First-principles data

formula & symmetry & system & method & result \\
\hline
chalcopyrite cadmium silicon phosphide (110) & - & - & r2SCAN+rVV10 & valence band maximum below the vacuum level 5.75 eV \\
Cd$_{4}$ZnO$_{5}$ & R$\bar{3}$m & - & HSE06 hybrid DFT & cell volume per atom 12.3 Å³ per atom \\
orthorhombic yttrium nickelate perovskite & - & - & r2SCAN meta-GGA & theoretical band-gap energy 0.22 eV \\
Sr2BiVO6 & Cmc21 & (110) surface & r2SCAN meta-GGA & γ$_{surf}$ 0.68 J m⁻² \\
Y2MgGa2 & P4/mbm & (001) surface & DFT (PBEsol) & γ$_{surf}$ 1.42 J m⁻² \\
Zn$_{2}$OSe (102) & I$\bar{4}$2d & - & r2SCAN meta-GGA & valence band maximum below the vacuum level 5.88 eV \\
Cd$_{2}$Si$_{2}$As$_{3}$P & C2 & - & r2SCAN meta-GGA & formation energy -0.22 eV atom⁻¹ \\
La$_{3}$Mg$_{7}$Tl$_{4}$ & C2/m & - & phonons alone in r2SCAN, at 300 K & electron MFP at 300 K from r²SCAN 5.8 nm \\
Li$_{5}$NbO$_{5}$ (11$\bar{1}$) & C2/m & - & r2SCAN meta-GGA & valence band maximum below the vacuum level 5.70 eV \\
TiAl3-type TaGa$_{3}$ & - & - & r2SCAN meta-GGA & compression modulus 143 GPa \\
V4MoMn & P4/mmm & - & r2SCAN meta-GGA & calculated density 7.32 g/cm³; ΔE vs. competing phases 28 meV per atom; cohesive energy (E$_{coh}$) 4.69 eV atom⁻¹; electronic DOS g(E$_{F}$) 0.91 per eV per atom \\
NdMoO$_{4}$ & C2/c & - & r2SCAN meta-GGA & phonon MFP at 50% of cumulative κ$_{L}$ at 300 K from the Boltzmann transport equation with r2SCAN 21.6 nm; proportion of heat-carrying phonon scattering due to four-phonon interactions in an r2SCAN BTE calculation at 300 K 8.2 % \\
LiBi4Nb3O14 & C2/c & - & r2SCAN+rVV10 & shear modulus μ 58 GPa; E 150 GPa \\
Cs$_{2}$SnTe$_{4}$ & Pnma & - & r2SCAN+rVV10 & a-axis lattice thermal conductivity at 300 K (r2SCAN, phonon BTE) 0.30 W/m·K; b-axis κ$_{l}$ at T = 300 K obtained by solving the BTE with the r²SCAN functional 0.47 W/m·K; c-axis phonon thermal conductivity κ$_{ph}$ at T = 300 K (Boltzmann transport equation, r²SCAN meta-GGA) 0.40 W/m·K; phonon MFP at 50% of cumulative κ$_{L}$ at 300 K from the Boltzmann transport equation with r2SCAN 8.9 nm; isotopically pure average lattice thermal conductivity at 300 K (r2SCAN, BTE) 0.39 W/m·K; proportion of heat-carrying phonon scattering due to four-phonon interactions in an r2SCAN BTE calculation at 300 K 11.0 % \\
Ag$_{2}$FeSnS$_{4}$ & I$\bar{4}$2m & temperature: 300 & Boltzmann equation in PET-OMat, on a structure that the potential relaxed and DFT didn't & off-diagonal fraction κ$_{OD}$/κ$_{L}$ at 300 K (phonon Boltzmann transport, MLFF) 8.23 %; proportion of heat-carrying phonon scattering due to 4-phonon interactions at 300 K (Peierls-Boltzmann equation, machine-learning force field) 28.9 %; thermal-conductivity-weighted median phonon mean free path at 300 K from the BTE with a machine-learning interatomic potential 39.5 nm; aa component of the lattice thermal conductivity tensor at 300 K (phonon Boltzmann equation, ML interatomic potential) 1.67 W/m·K; lattice thermal conductivity along the b axis at 300 K from the Boltzmann transport equation with a machine-learning potential 1.67 W/m·K; phonon thermal conductivity along the c axis at 300 K from the BTE with an ML potential 1.27 W/m·K \\
Zn$_{3}$TeSe$_{2}$ & Cc & - & r2SCAN meta-GGA & largest eigenvalue of κ$_{lat}$ (r2SCAN, phonon BTE, T = 300 K) 11.44 W/m·K \\